DFT results

monoclinic GaAl<sub>3</sub>As<sub>3</sub>Sb (space group No. 8) by WC => volume 24.8 Å³ per atom
rhombohedral intermetallic CrMo<sub>3</sub>Ru<sub>2</sub> (space group No. 166), +2.4% biaxial strain in (11-20), no Poisson relaxation by HSE06 => lowest optical phonon frequency at Γ (imaginary shown as negative) 60.80 cm⁻¹
tetragonal Ga<sub>2</sub>Te<sub>2</sub>Se (space group No. 109) by PBEsol (remark: doubtful) => static ε<sub>r</sub> 10.2
tetragonal Cs<sub>2</sub>Sr<sub>2</sub>AsSb (space group No. 99) by r²SCAN => volume 44.9 Å³ per atom
wurtzite BeO (space group No. 186), [11-20], [0001] shear strain component = +1.8% by r2SCAN+rVV10 => calculated energy gap 8.47 eV; vs expt.: unstrained BeO (P63mc): band gap 10.6 eV
tetragonal SrC<sub>2</sub>, +2.4% biaxial strain in (110), no Poisson relaxation by vdW-DF-cx => strain energy 10.22 meV atom⁻¹, average in-plane normal stress (+ tensile, − compressive) 3.391 GPa
BaSr2CaS4 (space group P2/m) by PBEsol (remark: doubtful) => electron effective mass 0.41 mₑ
tetragonal In<sub>2</sub>GaAlN<sub>4</sub> (indium gallium aluminum nitride) (space group No. 111) by HSE06 => calculated energy gap 1.89 eV
tetragonal Rb<sub>2</sub>MnCl<sub>5</sub>Br (space group No. 107) by SevenNet-l3i5 (machine-learned potential) => modulus of rigidity (Hill average) 5.09 GPa, modulus of elasticity (Hill average) 13.31 GPa, elastic tensor component C<sub>11</sub> 20.32 GPa, elastic tensor component C<sub>12</sub> 5.80 GPa, elastic tensor component C<sub>13</sub> 9.16 GPa, elastic tensor component C<sub>33</sub> 14.83 GPa
cubic Cs<sub>3</sub>SO<sub>4</sub>H (space group No. 215) by HSE06 => calculated energy gap 3.86 eV
orthorhombic Mg<sub>2</sub>ZnCdPt<sub>2</sub>O<sub>8</sub> (space group No. 44), under uniaxial strain of +1% in the [010] direction by DD-RSH-CAM => calculated direct gap E<sub>g</sub>,dir 3.993 eV
Mg3Zn3Se4Te2 (space group P3m1) by r²SCAN (remark: without LO-TO splitting) => top zone-centre optical mode 312 cm⁻¹
trigonal SrIn<sub>2</sub>H<sub>2</sub> (strontium indium hydride) (space group No. 164) by HSEsol => elastic tensor component C<sub>33</sub> 51.05 GPa, elastic tensor component C<sub>44</sub> 30.49 GPa, ν<sub>VRH</sub> 0.195, polycrystalline P-wave velocity 3.868 km s⁻¹, transverse wave speed c<sub>T</sub> in a polycrystalline solid 2.382 km s⁻¹, Debye characteristic temperature from elastic data 293.8 K
cubic intermetallic YZrLi<sub>2</sub> (space group No. 225) by HISS => volume 22.4 Å³ per atom
cubic antiperovskite Ca<sub>3</sub>GeO, uniaxially strained by +1.5% along [001], zero transverse strain by HSE06 => lowest optical phonon frequency at Γ (imaginary shown as negative) 100.1 cm⁻¹
orthorhombic Ga<sub>3</sub>AlPAs<sub>3</sub> (space group No. 38), (001) in-plane biaxial strain of +1.5% by LAK => volume 23.4 Å³ per atom